First-principles data

Compound, System, Functional, Remark, IAO partial charge on Hf in the ground state [e]
model 2 of an amorphous HfO2 film on amorphous SiO2, Hf atom (bonded to 5 O at 1.91 to 2.38 Å; 1.3 Å into the amorphous HfO2 from the interface) in a stack, hybrid DFT (HSE06), one small model of the interface, 1.62